formula & space group & theory & remark & alloy formation enthalpy from the I4/mmm parent compounds NbW$_{8}$ and NbTa$_{8}$ [meV/atom] \\
\hline
NbTa5W3 & Imm2 & TPSS & doubtful: it includes the strain energy of another functional's geometry & -50.24 \\